First-principles data

| compound | space group | measured | functional | result |
|---|---|---|---|---|
| MoPr2O6 | I41/acd, #142 | - | r²SCAN | ab-plane hole mass 1.7 m_e |
| WO3 | P-421m | WO3 (P21/c): bulk modulus 27 GPa; WO3 (monoclinic, P21/c): density 7.2 g/cm³ | r²SCAN | elastic shear modulus 72.5 GPa; modulus of elasticity in tension 185 GPa; Poisson's ratio ν 0.28; density 6.73 g/cm³; incompressibility K 131 GPa; A^U 0.89 |
| In5Rh6Ta | Cmmm, #65 | - | r²SCAN | V/N 16.4 A^3/atom |
| BaGeOF4 | Pbcm | - | r²SCAN | conduction-band effective mass 0.58 m_e |